LDA gives ZnCa₄Se₅ (R3̄m) a hole mass (harmonic mean over directions) of 0.378 m_e.
r²SCAN gives Sr₃AsFBr₂ (P4/mmm) a hole mass (harmonic mean over directions) of 0.440 m_e.
LDA gives Au₂MgF₈ (C2/m) (remark: doubtful) a hole mass (harmonic mean over directions) of 5.825 m_e.
r2SCAN+rVV10 predicts that CaCsSCl (R3m) (remark: doubtful) has a hole mass (harmonic mean over directions) of 1.745 m_e.
TASK gives Al₂LiNaSe₄ (I4̄) (remark: doubtful) a hole mass (harmonic mean over directions) of 0.801 m_e.
PBEsol gives SrBa₅Se₂Te₄ (C2/m) a hole mass (harmonic mean over directions) of 0.392 m_e, a shear modulus (Hill average) of 19.71 GPa, a Young's modulus (Hill average) of 49.73 GPa, a highest zone-centre vibration of the computed cell of 129.1 cm⁻¹, an energy of mixing from Sr3SeTe2 and Ba3SeTe2 in the Immm structure of 6.900 meV/atom and a Poisson's ratio (Hill average) of 0.261.
r²SCAN gives Na₃AsSe₄ (I4̄3m) a hole mass (harmonic mean over directions) of 0.791 m_e.
r2SCAN+D4 gives Zn₂CdMgO₄ (P4̄2m) a hole mass (harmonic mean over directions) of 0.659 m_e.
HSE12s predicts that GaWS₄ (C2/m) has a hole mass (harmonic mean over directions) of 0.347 m_e.
LDA predicts that InKCs₂Cl₄ (P2/m) (remark: doubtful) has a hole mass (harmonic mean over directions) of 1.060 m_e.
LDA predicts that ordered AlP₀.₂Sb₀.₈ (R3m) has a hole mass (harmonic mean over directions) of 0.210 m_e.
r²SCAN gives InAsO4 (I-4) (remark: doubtful) a hole mass (harmonic mean over directions) of 4.254 m_e.
HSE06 gives InMg₂KSe₂S₂ (Fmm2) a hole mass (harmonic mean over directions) of 1.147 m_e and a highest zone-centre vibration of the computed cell of 320.5 cm⁻¹.
mTASK gives ZnCaGeSe₄ (I4̄) a hole mass (harmonic mean over directions) of 1.180 m_e.
r2SCAN-L predicts that Y₂OH₄ (R3̄m) has a hole mass (harmonic mean over directions) of 0.144 m_e.
PBEsol predicts that KHBr₂ (P6₃/mmc) has a hole mass (harmonic mean over directions) of 1.482 m_e, a shear modulus (Hill average) of 1.79 GPa, a Young's modulus (Hill average) of 5.07 GPa, an elastic constant C11 of 11.55 GPa, an elastic constant C12 of 7.68 GPa and an elastic constant C13 of 9.14 GPa.
r²SCAN predicts that Zn₃Cd₂STe₄ (R3m) has a hole mass (harmonic mean over directions) of 0.254 m_e.
mTASK predicts that TlRb₃Cl₄ (I4/mmm) has a hole mass (harmonic mean over directions) of 0.813 m_e.
r2SCAN+rVV10 predicts that SnAlTe₃ (P3̄1m) has a hole mass (harmonic mean over directions) of 0.529 m_e.
LDA (VWN) predicts that SnSrS₃ (R3̄c) has a hole mass (harmonic mean over directions) of 0.441 m_e.
r²SCAN predicts that In2SbPS6 (Pmn21) has a hole mass (harmonic mean over directions) of 1.606 m_e.
HSE06+D3(BJ) gives Ga₄TeSe₂S (Cm) a hole mass (harmonic mean over directions) of 0.325 m_e, a shear modulus (Hill average) of 23.27 GPa, a Young's modulus (Hill average) of 57.34 GPa, a highest zone-centre vibration of the computed cell of 327.2 cm⁻¹ and a Poisson's ratio (Hill average) of 0.232.
r²SCAN gives TaKN₂ (I4̄2d) a hole mass (harmonic mean over directions) of 0.969 m_e.
r²SCAN predicts that CsAg2Cl2I (P21/m) (remark: doubtful) has a hole mass (harmonic mean over directions) of 1.970 m_e.
PBEsol gives Ca₃AlGa₂Si₂TaO₁₄ (C2) (remark: doubtful) a hole mass (harmonic mean over directions) of 3.376 m_e.
rMGGAC predicts that AgBiOSe (P4/nmm) has a hole mass (harmonic mean over directions) of 0.490 m_e.
r²SCAN gives Bi₂Al₃AgTe₂ (P4̄m2) a hole mass (harmonic mean over directions) of 0.119 m_e.
HSE06 gives Cr₄MnCaSe₈ (F4̄3m) a hole mass (harmonic mean over directions) of 0.599 m_e and a largest spin moment on one atom of 4.564 μB.
r²SCAN gives CaSb₂S₃O (Cm) a hole mass (harmonic mean over directions) of 1.408 m_e.
HSE06+D3(BJ) predicts that ordered CaI₀.₅Cl₁.₅ (Cm) (remark: doubtful) has a hole mass (harmonic mean over directions) of 1.011 m_e.
PBEsol+D3(BJ)-ATM+SOC gives GaAl₃P₂AsSb (Pmm2) (remark: doubtful) a hole mass (harmonic mean over directions) of 0.248 m_e.
LDA gives Hf3S4Se2 (Cm) a hole mass (harmonic mean over directions) of 0.487 m_e.